First-principles data

Calculations on Mg<sub>3</sub>YSc<sub>3</sub> (space group P6<sub>3</sub>/m) with DFT (PBEsol) yield a theoretical energy band gap of 0.00 eV.